When a W-for-C substitution (W_C) in 4H-silicon carbide (4H, C(h) site, q = +2, W off-site in an interstitial-vacancy-like geometry) is calculated with HSE06 (remark: from a small supercell, whose images affect the defect strongly), the distance from W to Si (the nearest Si among the neighbors of W and of its starting site) is 2.20 Å, the stretching force constant between W and Si (the nearest Si among the neighbors of W and of its starting site) is 22.1 eV/Å², the distance from W to C (the 2 nearest C among the neighbors of W and of its starting site) is 2.22 Å, the stretching force constant between W and C (the 2 nearest C among the neighbors of W and of its starting site) is 10.9 eV/Å², the distance from W to Si (the 2nd to 3rd nearest Si among the neighbors of W and of its starting site) is 2.31 Å and the stretching force constant between W and Si (the 2nd to 3rd nearest Si among the neighbors of W and of its starting site) is 14.3 eV/Å².